[r²SCAN] InGaZnO₄ with an amorphous structure, Zn atom (bonded to 4 O; 3.43 Å from the defect) at an O vacancy holding one H (charge +1; as H on metal; the missing O was bonded to 1 In and 3 Zn; nearest metals Zn at 1.8 Å, Zn at 2.0 Å, In at 2.2 Å, Zn at 2.6 Å and Ga at 3.3 Å) (remark: such values missed their lab check; a learned potential made the glass): C_Q(⁶⁷Zn) = 19.4 MHz, EFG tensor asymmetry = 0.20
[LAK on r2SCAN geometries] amorphous indium-zinc oxide (1:3 In:Zn), Zn atom (bonded to 4 O at 1.89 to 2.14 Å), pristine, quenched model 1 (remark: such values missed their lab check; a learned potential made the glass): C_Q(⁶⁷Zn) = -24.2 MHz
[LAK on r2SCAN geometries] amorphous indium-zinc oxide (1:2 In:Zn), Zn atom (bonded to 4 O; 2.49 Å from the defect) at an O vacancy holding two H (charge 0; as two H on metals; the missing O was bonded to 2 In and 2 Zn; nearest metals Zn at 1.9 Å, In at 2.1 Å, In at 2.2 Å, Zn at 3.0 Å and Zn at 3.3 Å) (remark: such values missed their lab check; a learned potential made the glass): C_Q(⁶⁷Zn) = -22.3 MHz